- Cr4S3Se3 (space group R3), +1.6% uniaxial strain along [0001]: SevenNet-l3i5 (machine-learned potential) E_strain 0.751 meV per atom, uniaxial stress (tension positive) 0.824 GPa
- Ti2CN (space group #123), (001) in-plane biaxial strain of +3%: rSCAN (remark: doubtful: it includes the strain energy of another functional's geometry) E_strain 22.14 meV per atom
- ScBiFe2O6 (space group #146), +4.5% biaxial (0001) strain at constant perpendicular cell length: PET-OMat-S (machine-learned potential) E_strain 53.08 meV per atom, mean in-plane stress (negative in compression) 13.89 GPa
- Sn3GeS2Se6 (space group #164), (0001) in-plane biaxial strain of +0.8%: PBE+D3(BJ) E_strain 1.168 meV per atom, mean in-plane stress (negative in compression) 0.952 GPa
- Mg2Cd2Se3Te (space group #156), (0001) in-plane biaxial strain of +3.6%: DFT (PBE) E_strain 16.33 meV per atom, mean in-plane stress (negative in compression) 2.322 GPa
- In2AlN3 (space group P-3m1), +2.4% uniaxial strain along [11-20]: MACE-MPA-0 (machine-learned potential) E_strain 4.660 meV per atom, uniaxial stress (tension positive) 5.302 GPa
- ordered Cd0.25Hg0.75Se (space group #215), (001) in-plane biaxial strain of -1%: DFT (r2SCAN) E_strain 0.653 meV per atom, mean in-plane stress (negative in compression) -0.361 GPa
- WMoS4 (space group P-3m1), +1% biaxial strain in the (0001) plane, other dimensions held: GFN1-xTB (tight binding) (remark: doubtful: it relaxed to a cell whose proportions differ from the given one's by over 8%) E_strain 2.326 meV per atom, mean in-plane stress (negative in compression) 2.101 GPa
- violarite (FeNi2S4), -1.5% biaxial (110) strain at constant perpendicular cell length: PET-MAD-S 1.6 (machine-learned potential) E_strain 6.469 meV per atom, mean in-plane stress (negative in compression) -4.952 GPa
- Hf2ZrSSe5 (space group #156), +1.6% biaxial (0001) strain at constant perpendicular cell length: PBE+D3(BJ) E_strain 5.377 meV per atom, mean in-plane stress (negative in compression) 2.181 GPa
- SnS2, sheet, +3% in-plane biaxial strain: PBE+D3(BJ) E_strain 18.57 meV per atom, average in-plane stress (tensile positive) 2.405 N/m
- CuCo2AlO4 (space group C2/m), +2% biaxial strain in the (001) plane, other dimensions held: PET-OMat-S (machine-learned potential) E_strain 11.18 meV per atom, mean in-plane stress (negative in compression) 8.363 GPa
- RbAlO2 (space group #33), (001) in-plane biaxial strain of -3%: SevenNet-l3i5+D3(BJ) (machine-learned potential) (remark: doubtful) E_strain 10.97 meV per atom, mean in-plane stress (negative in compression) -3.213 GPa
- ordered Sc0.75In0.25N (space group #12), +1.6% biaxial (100) strain at constant perpendicular cell length: SevenNet-l3i5+D3(BJ) (machine-learned potential) E_strain 8.580 meV per atom, mean in-plane stress (negative in compression) 7.121 GPa
- Mo7CrN8 (space group #8), -1.5% biaxial (001) strain at constant perpendicular cell length: PET-OMat-S (machine-learned potential) E_strain 8.244 meV per atom, mean in-plane stress (negative in compression) -10.53 GPa
- As2Se3, sheet, +1.6% in-plane biaxial strain: DFT (PBEsol) E_strain 2.661 meV per atom, average in-plane stress (tensile positive) 0.550 N/m